RPBE//rev-vdW-DF2 predicts that the conversion of adsorbed CH3CH(CH3)OH to adsorbed CH3CH(CH2)OH plus adsorbed hydrogen on Ru(0001) covered beforehand by 1.3 DMPD per nm² (1.59 nm² cell, dmpd: 2,4-dimethylpentadienyl) (remark: the clean surface's cell may differ in width) has a transition-state destabilisation relative to the clean surface, both energies referenced to the gas (positive = less stable) of 0.42 eV.
optB88-vdW//rev-vdW-DF2 predicts that the reaction Zn(C2H5)2* → Zn(C2H5)* + C2H5* on Ir(111) precovered with 1.9 hfac per nm² (1.61 nm² cell, hfac: hexafluoroacetylacetonate) (remark: the same calculation in rev-vdW-DF2 missed its lab check on clean surfaces' barriers; the clean surface's cell may differ in width; further bonds break past the saddle; the top lies below the separated reactants or products) has a transition-state destabilisation relative to the clean surface, both energies referenced to the gas (positive = less stable) of -0.10 eV.